PBEsol predicts that the (110) surface of AgCuAl2 in Pmmm (10.2 Å film) has a surface energy γ of 1.09 J m⁻².

PBE predicts that the (11$\bar{2}$0) surface plane of gallium aluminum phosphide (GaAlP$_{2}$) in R3m, rhombohedral (7.8 Å thin film) has an ionization energy of 5.59 eV.

PBEsol gives a neutral Si-on-Ge antisite defect (next to 3 Si and 1 Sn) in SnGe$_{2}$Si$_{2}$ in Cm, monoclinic (30-atom supercell, elemental reference states) an E$_{f}$ of 0.06 eV.

LDA gives a (110) film of HfSnS4 (about 8 Å thick ({100} on the underlying cubic axes), with Se for the outermost S) a CBM depth below vacuum of 5.57 eV.

PBE predicts that the (11$\bar{2}$0) surface plane of Zn$_{5}$S$_{3}$Se$_{2}$ in R3m, rhombohedral (7.7 Å thin film) has an ionization energy of 5.83 eV.

PBE gives the (0001) surface plane of dhcp Al (11.8 Å thin film) a surface energy γ of 0.84 J m⁻². Measurements on Al (Fm-3m) find a mean surface energy of 0.98 J/m².

AM05 predicts that a neutral vacant Mg site in magnesium zinc oxide (MgZn$_{4}$O$_{5}$) in R$\bar{3}$m, rhombohedral (cell size N$_{atoms}$ = 40) (remark: doubtful: the moment doesn't fit the electron count, so bands are partly filled on this k-mesh) has a total spin magnetic moment of the cell of 1.89 μ_B and a largest on-site spin moment of 0.148 μ_B.

LDA gives a neutral W-on-Al antisite defect (site 4 of 5) in intermetallic WMoAl$_{10}$ in P312, trigonal (cell size N$_{atoms}$ = 36) a density of states within about 0.4 eV of the Fermi energy of 0.293 states/eV per atom.